Simulation summary

Bi4 Ni1 Pt1 in P2₁/c, #14 by r2SCAN+rVV10 => interband ε2 (0.5 eV) 82, interband ε2 (0.75 eV) 68, interband ε2 (1 eV) 64, interband ε2 (1.25 eV) 51, interband ε2 (1.5 eV) 49, interband ε2 (2 eV) 32
Ag3Au3Zn2 in Cmcm by r²SCAN => interband ε2 (0.5 eV) 124, interband ε2 (0.75 eV) 70, interband ε2 (1 eV) 40, interband ε2 (1.25 eV) 23, interband ε2 (1.5 eV) 15, interband ε2 (2 eV) 7.3
La4 Na1 Se5 in I4/m, #87 by r2SCAN+rVV10 => interband ε2 (0.5 eV) 16, interband ε2 (0.75 eV) 18, interband ε2 (1 eV) 5.5, interband ε2 (1.25 eV) 2.4, interband ε2 (1.5 eV) 1.6, interband ε2 (2 eV) 2.1
Bi1 Pd1 Rh1 in P4/nmm, #129 by r²SCAN => interband ε2 (3 eV) 12, interband ε2 (5 eV) 8.6